Task: estimate the r2SCAN+U result for HgIn2NpBr6 [R3].
Answer: Np spin moment magnitude (with SOC) 2.86 Bohr magnetons

Q: What does r2SCAN give for Sr2IrPt3Al4 [P-4m2]?
A: The density of states at the Fermi level with spin-orbit coupling is 0.39 per eV per atom.